An O atom (bonded to 3 In; 3.45 Å from the defect) at an O vacancy (charge +2; the missing O was bonded to 3 In; nearest metals In at 2.4 Å, In at 2.5 Å, Zn at 2.8 Å, In at 3.2 Å and In at 3.4 Å) in amorphous In-Zn-O with In:Zn = 2:1 was studied in HSE06 on r2SCAN geometries (remark: such values missed their lab check; a learned potential made the glass), where its C_Q (e²qQ/h) of ¹⁷O equals 5.03 MHz. Within LAK on r2SCAN geometries, an O atom (bonded to 2 In, 1 Ga and 1 Zn at 1.98 to 2.25 Å) in amorphous mixed oxide of indium, gallium and zinc in the atomic proportions 3:2:1 (defect-free, melt-quenched sample 5) (remark: such values missed their lab check; a learned potential made the glass; the sign means little, as η is near 1) is found to have a C_Q (e²qQ/h) of ¹⁷O of -1.78 MHz. An O atom (bonded to 2 In and 1 Zn; to 3 In and 1 Zn without the defect; 3.02 Å from the defect) at an O vacancy (charge 0; the missing O was bonded to 1 In and 3 Zn; nearest metals Zn at 1.6 Å, Zn at 2.1 Å, Zn at 2.3 Å, In at 2.6 Å and Zn at 3.3 Å) in amorphous In-Zn-O with In:Zn = 1:5 was studied in LAK on r2SCAN geometries (remark: such values missed their lab check; a learned potential made the glass), where its C_Q (e²qQ/h) of ¹⁷O equals 3.69 MHz. Within r²SCAN, an O atom (bonded to 2 Ga and 1 Zn; 2.72 Å from the defect) at an O vacancy holding two H (charge +2; as one H on metal and a hydroxyl; the missing O was bonded to 3 Ga; nearest metals Ga at 1.5 Å, Zn at 2.9 Å, Ga at 3.0 Å, Ga at 3.0 Å and Ga at 3.0 Å) in amorphous In-Ga-Zn oxide (In:Ga:Zn = 1:4:1) (remark: such values missed their lab check; a learned potential made the glass; includes a lasting rearrangement of the glass) is found to have a C_Q (e²qQ/h) of ¹⁷O of 4.71 MHz and a ηQ of 0.62. An O atom (bonded to 3 Ga; 1.87 Å from the defect) at interstitial H (charge -1; as a hydroxyl; nearest metals Ga at 2.5 Å, Ga at 2.5 Å, Ga at 2.6 Å, Ga at 2.6 Å and Ga at 3.0 Å) in amorphous In-Ga-O with In:Ga = 1:5 was studied in r²SCAN (remark: such values missed their lab check; a learned potential made the glass; metals trap two of the electrons, and in HSE06 such forms are almost never as stable as charge +1), where its C_Q (e²qQ/h) of ¹⁷O equals 3.53 MHz and its ηQ equals 0.46. Within r2SCAN with semicore states, an O atom (bonded to 2 In and 2 Zn at 1.96 to 2.23 Å) in amorphous In-Zn oxide (In:Zn = 1:2) (defect-free, quenched sample 5) (remark: such values missed their lab check; a learned potential made the glass) is found to have a C_Q (e²qQ/h) of ¹⁷O of 2.82 MHz. An O atom (bonded to 1 Ga and 3 Zn at 1.91 to 2.29 Å) in amorphous Ga-Zn-O with Ga:Zn = 1:1 (defect-free, melt-quenched sample 3) was studied in r2SCAN with semicore states (remark: such values missed their lab check; a learned potential made the glass), where its C_Q (e²qQ/h) of ¹⁷O equals 3.85 MHz. Within LAK on r2SCAN geometries, an O atom (bonded to 2 In and 2 Zn at 1.95 to 2.45 Å) in amorphous mixed oxide of indium, gallium and zinc in the atomic proportions 1:1:2 (defect-free, melt-quenched sample 7) (remark: such values missed their lab check; a learned potential made the glass) is found to have a C_Q (e²qQ/h) of ¹⁷O of -2.42 MHz. Within r²SCAN, an O atom (bonded to 3 Ga; 2.59 Å from the defect) at an O vacancy holding one H (charge +1; as H on metal; the missing O was bonded to 2 Ga and 1 Zn; nearest metals Zn at 1.9 Å, Ga at 2.0 Å, Ga at 2.5 Å, Ga at 3.1 Å and Ga at 3.2 Å) in amorphous Ga-Zn-O with Ga:Zn = 2:1 (remark: such values missed their lab check; a learned potential made the glass) is found to have a C_Q (e²qQ/h) of ¹⁷O of 5.66 MHz and a ηQ of 0.42. An O atom (bonded to 3 Ga at 1.84 to 1.98 Å) in amorphous Ga-Zn-O with Ga:Zn = 5:1 (defect-free, melt-quenched sample 5) was studied in LAK on r2SCAN geometries (remark: such values missed their lab check; a learned potential made the glass; the sign means little, as η is near 1), where its C_Q (e²qQ/h) of ¹⁷O equals 4.22 MHz. Within LAK on r2SCAN geometries, an O atom (bonded to 2 In and 1 Ga; 3.83 Å from the defect) at interstitial H (charge +1; as a hydroxyl; nearest metals Zn at 2.4 Å, Zn at 2.4 Å, Zn at 2.7 Å, In at 2.8 Å and Ga at 2.9 Å) in a-InGaZnO4 at a low density of 5.24 g/cm³ (remark: such values missed their lab check; a learned potential made the glass; includes a lasting rearrangement of the glass) is found to have a C_Q (e²qQ/h) of ¹⁷O of 3.97 MHz. Within HSE06 on r2SCAN geometries, an O atom (bonded to 1 Ga and 3 Zn; 3.66 Å from the defect) at interstitial H (charge -1; as a hydroxyl; nearest metals Zn at 2.5 Å, Zn at 2.6 Å, Zn at 2.7 Å, Zn at 2.8 Å and Zn at 2.9 Å) in amorphous Ga-Zn-O with Ga:Zn = 1:5 (remark: such values missed their lab check; a learned potential made the glass; metals trap two of the electrons, and in HSE06 such forms are almost never as stable as charge +1; includes a lasting rearrangement of the glass; the sign means little, as η is near 1) is found to have a C_Q (e²qQ/h) of ¹⁷O of 3.39 MHz. An O atom (bonded to 1 In and 3 Zn; 2.89 Å from the defect) at an O vacancy holding two H (charge 0; as two H on metals; the missing O was bonded to 4 Zn; nearest metals Zn at 1.7 Å, Zn at 2.0 Å, Zn at 2.5 Å, Zn at 3.1 Å and Zn at 3.4 Å) in amorphous In-Zn-O with In:Zn = 1:3 was studied in LAK on r2SCAN geometries (remark: such values missed their lab check; a learned potential made the glass; includes a lasting rearrangement of the glass), where its C_Q (e²qQ/h) of ¹⁷O equals 2.82 MHz. An O atom (bonded to 4 Zn; 2.19 Å from the defect) at an O vacancy with one H 3.6 Å away (charge -1; as H on metal; the missing O was bonded to 4 Zn; the metals nearest to the vacant site are Zn at 1.6 Å, In at 1.6 Å, Zn at 1.9 Å, Zn at 3.3 Å and Zn at 3.5 Å) in amorphous mixed oxide of indium, gallium and zinc in the atomic proportions 1:3:6 was studied in LAK on r2SCAN geometries (remark: such values missed their lab check; a learned potential made the glass; metals trap two of the electrons, and in HSE06 such forms are almost never as stable as charge +1), where its C_Q (e²qQ/h) of ¹⁷O equals 3.63 MHz. An O atom (bonded to 2 Ga and 2 Zn; to 1 Ga and 3 Zn without the defect; 3.72 Å from the defect) at an O vacancy (charge +2; the missing O was bonded to 1 Ga and 3 Zn; nearest metals Zn at 2.1 Å, Zn at 2.3 Å, Zn at 2.5 Å, Ga at 3.1 Å and Zn at 3.3 Å) in amorphous Ga-Zn oxide (Ga:Zn = 1:2) was studied in r²SCAN (remark: such values missed their lab check; a learned potential made the glass; includes a lasting rearrangement of the glass), where its C_Q (e²qQ/h) of ¹⁷O equals -3.31 MHz and its ηQ equals 0.29. An O atom (bonded to 3 In and 1 Zn; 3.31 Å from the defect) at an O vacancy holding one H (charge -1; as H on metal; the missing O was bonded to 1 Ga and 3 Zn; nearest metals Zn at 1.7 Å, Ga at 2.1 Å, Zn at 2.5 Å, Zn at 2.8 Å and In at 2.8 Å) in amorphous mixed oxide of indium, gallium and zinc in the atomic proportions 2:1:2 was studied in LAK on r2SCAN geometries (remark: such values missed their lab check; a learned potential made the glass; it may ionize in a larger cell; metals trap two of the electrons, and in HSE06 such forms are almost never as stable as charge +1), where its C_Q (e²qQ/h) of ¹⁷O equals -2.46 MHz.